With vdW-DF-C09, we obtain for the CaLaCo4P4(101) surface [P4/mmm, #123] (10.6 Å film) (remark: doubtful) a work function φ of 4.41 eV. Calculations on Mo2SSe3 [Pmn21, #31] with HSE06 yield a calculated E_gap of 1.38 eV. Calculations on the Na2BaSiSe4(100) surface [I-42m, #121] (11.1 Å film) with SCAN+rVV10 yield an ionization potential of 5.92 eV. With PBEsol, we obtain for a neutral Sc monovacancy (VSc) (4-fold site) in Sc3Si2 [P4/mbm, #127] (30-atom cell, Sc-rich) an E_f of 2.49 eV. With PBEsol, we obtain for HgSnSe [P3m1, #156] a bulk modulus B0 of 29 GPa. Calculations on the Zr2Si(10-10) surface [P-62m, #189] (12.7 Å film) with r2SCAN yield a mean nearest-neighbour distance of 2.745 Å, a separation of the film's two opposite outermost atomic planes of 11.04 Å and a shortest interatomic distance of 2.677 Å. With HSE06, we obtain for Zn replacing Ga (ZnGa) in Hf2GaC [P63/mmc, #194] (1 in 8) a substitution energy of 0.99 eV. Calculations on Mg3Sc2SiO8 [Cm, #8] with HSE06 yield an enthalpy of formation of -3.14 eV/atom. Calculations on KCuFCl2 [I4/mcm, #140] with r2SCAN yield an atomic volume of 19.8 Å^3/atom. With LDA+SOC, we obtain for the UReB4(010) surface [Cmmm, #65] (13.9 Å film) a density of states within about 0.2 eV of the Fermi energy of 0.802 states/eV per atom. With r2SCAN, we obtain for a neutral N monovacancy (VN) (site 1 of 8) in Y4Sc3InN8 [R3m, #160] (48-atom cell) an average outward displacement of the defect's nearest neighbors of 0.051 Å and a largest atomic shift in the host crystal of 0.089 Å. With AM05, we obtain for a neutral Cu interstitial defect (Cu(i)) in MgC2O4 [P21/c, #14] (28-atom cell, from the pure elements) (remark: doubtful: it includes the strain energy of another functional's geometry) an E_f of 3.55 eV. Calculations on a thin film exposing the (100) face of MgHfZn (about 8 Å thick, with Ca for the outermost Mg) with HSE06 yield a calculated E_gap of 0.00 eV. Calculations on the (11-20) surface of VMoC [P3m1] (4.4 Å film) with r2SCAN+SOC (remark: doubtful: it includes the strain energy of another functional's geometry) yield a γ_surf of 3.46 J/m2. With MS2, we obtain for TaMoNb4W10 [Amm2, #38] a density of states within about 0.4 eV of the Fermi energy of 0.461 states/eV per atom. Calculations on WSTe [R3m, #160] with r2SCAN+rVV10+SOC yield a hole effective mass (harmonic mean over directions) of 0.683 m₀. Calculations on the BaInGe(11-20) surface [P3m1, #156] (11.4 Å film) with r2SCAN yield a density of states within about 0.2 eV of the Fermi energy of 0.456 states/eV per atom. With r2SCAN+SOC, we obtain for Be replacing Al (BeAl) (site 2 of 3) in Ga2Al3PAs4 [R3m, #160] (1 in 21) (remark: doubtful: it includes the strain energy of another functional's geometry) a substitution energy of 1.43 eV. Calculations on a two-dimensional crystal of Hf3ZrTiSe10 [Cm, #8] (1 layer) with rVV10 yield an electron affinity (EA) of 5.38 eV. Calculations on Cd4SeTe3 [Amm2, #38] with HSE06 yield an enthalpy of formation of -0.62 eV/atom. With r2SCAN+SOC, we obtain for Pb substituting for In (6-fold site) in MgCdIn4O8 [C2/m] (1 in 8) (remark: doubtful: it includes the strain energy of another functional's geometry) a substitution energy of 2.94 eV. With HSE06, we obtain for the GaI2(100) surface [C2, #5] (16.5 Å film) a mean nearest-neighbour distance of 2.649 Å, a separation of the film's two opposite outermost atomic planes of 16.62 Å and a shortest interatomic distance of 2.507 Å. With r2SCAN+SOC, we obtain for Hg replacing Al (HgAl) (site 4 of 6) in IrPtNi4Al6 [P1, #1] (1 in 18) a density of states within about 0.4 eV of the Fermi energy of 0.378 states/eV per atom. Calculations on the MnCoGa(110) surface [I4mm, #107] (6.3 Å film) with HSEsol yield a net magnetization of 1.76 μB per atom.